Q: What does r2SCAN give for SrGeP₂ (I4̄2d)?
A: The quadrupole coupling size (Ge) is 28.7 MHz, the highest NQR line (Ge) is 4.78 MHz, the field gradient Vzz (P) is 7.46 ×10²¹ V/m² and the field gradient's asymmetry (P) is 0.83.

Task: estimate the r2SCAN result for ScGe (I4₁/amd).
Answer: quadrupole coupling size (Ge) 44.7 MHz and highest NQR line (Ge) 7.45 MHz